Computed values

Compound & Case & Method & Remark & Result \\
\hline
the reaction MoOCl4* → MoCl4* + O* on Mo(321) precovered with 10.8 NH per nm² & 1.11 nm² cell & r2SCAN+rVV10//rev-vdW-DF2 & the same calculation in rev-vdW-DF2 missed its lab check on clean surfaces' barriers; the layer rearranges into a higher form than its reference, and a lower one may exist; only an estimate, as no saddle converged; the clean surface's value is doubtful & difference in gas-referenced transition-state energy between the covered and clean surfaces (covered − clean) 3.33 eV \\
zincblende BN & Si substitutional on B complexed with the N vacancy, charge -1, spin 1/2, about C1 symmetry, nucleus: Si with 3 N at 1.89 to 1.97 Å and 3 B at 2.00 to 2.14 Å, part of the defect, 2.14 Å from the atom with the most spin & DFT-HSE06 & the isotropic part lacks core polarization & ²⁹Si HFC A$_{xx}$ (principal value of smallest magnitude) -17.3 MHz; middle principal silicon-29 HFC value by magnitude 72.7 MHz; largest-magnitude principal component of A(²⁹Si) 75.7 MHz \\
fcc Cu Σ17(410)[001] STGB with a solute Ge atom & Cu substitutional site, 2.7 Å off the boundary plane, 1 solute/0.79 nm² & DFT-r2SCAN & this method missed its lab check & segregation energy ΔE$_{seg}$ from a bulk Cu substitutional site (negative if bound) -0.05 eV \\
GaAs & O substitutional on As complexed with an interstitial H atom, charge +2, Cs symmetry, local vibrational mode: the 3rd highest of 5, a bend or wag of H across its bond to O & RPBE at r2SCAN's lattice & - & ω$_{harm}$ (64-site cell, 1 k-point) 552 cm-1 \\